Q: What does r²SCAN+rVV10 give for SnCl4 adsorbed on Ir(111)-(2×2)-O with 0.25 ML O in fcc hollows (not dissociated, surface concentration 0.98E14 cm-2) (remark: at best metastable, as a reacted form is lower in r2SCAN+rVV10)?
A: The shortest bond from adsorbate Sn to surface Ir is 2.60 Å, the shortest bond from adsorbate Cl to surface Ir is 2.38 Å and the largest change in Sn-Cl bond length on adsorption is 0.412 Å.